Calculated properties

hexagonal Sc$_{2}$RhGa$_{3}$(10-10) (space group #194), 9.1 Å film
functional: r2SCAN
surface energy: 1.31 J/m²